According to PBEsol on HSE06 geometries, a substitutional Cu dopant in diamond-cubic germanium (at the measured lattice, charge -2, spin 1/2, about Cs symmetry, nucleus: Ge with 4 Ge at 2.44 to 2.46 Å, 6.0 Å from the atom with the most spin) (remark: probably depends on the cell's size; sensitive to the k-mesh; the isotropic part lacks core polarization) has a ⁷³Ge Fermi contact hyperfine interaction of -4.80 MHz and a ⁷³Ge axial hyperfine parameter b (defined by A∥ = a + 2b) of -0.99 MHz.